Computed values

At the r2SCAN+rVV10 level, a substitutional Re impurity at the Sb site in monoclinic Bi1 Sb1 Te3 (P2/m) (an ordered alloy) shows a rhenium Bader net charge at a total defect charge of +1 of 0.56 e and a rhenium Bader net charge at a total defect charge of 0 of 0.44 e.